Task: estimate the HSE06 result for Pt on Si's site with added H near the interface of SiO2 on Si0.75Ge0.25(001) strained to Si (3.4 angstroms inside the Si0.75Ge0.25 from interface 1) (remark: one site in one model; one charge is only metastable; not checked against measurements).
Answer: +1/0 trap level above the Si0.75Ge0.25 valence band edge -0.01 eV and -1/-2 trap level above the Si0.75Ge0.25 valence band edge 1.10 eV